Computed values

According to TASK, substitutional Y on an Hf site near the amorphous HfO2/amorphous InGaZn4O7 interface (0.7 Å into the amorphous HfO2 from interface 1, at a site bonded to 5 O) (remark: one site in one model; a metastable level in HSE06; the same calculation in HSE06 missed its lab check) has a thermodynamic charge-state transition energy (0/-1) measured from the valence band top of amorphous InGaZn4O7 of 0.64 eV.